With GGA-PBEsol, we obtain for titanium at the coincidence-site-lattice interface between iridium (111) and titanium-terminated TiN(111) (area per solute 1.02 nm², supercell with 16:13 surface cells, rotation angle 13.9°, in-plane strains in TiN of 0.8% and 0.8%) (remark: the same calculation in r2SCAN missed its lab check; an idealized interface, with no sites tried inside the TiN; the conductor would break within itself first) an effect of solute on work of separation, per solute atom, Rice-Wang (positive = cohesion-enhancing, negative = embrittling), TiN-side fracture surface carrying the solute of 3.52 eV.
Calculations on Mo substituting for Ni at the Σ5 (310)[001] symmetric tilt grain boundary in NiAl with the CsCl structure (solute coverage of one atom per 0.78 nm²) with r2SCAN meta-GGA (remark: not checked against measurements; the host has moments that may be an artifact) yield a ΔW_sep per solute atom (Rice-Wang), as-cleaved solute site, negative for embrittlement of 1.24 eV, a work of separation with solute minus that without, per area (solute not moved to another surface site after cleavage) of 0.26 J/m² and a surface segregation energy from a substitutional site in bulk NiAl, solute left at its as-cleaved site (negative if bound) of -0.02 eV.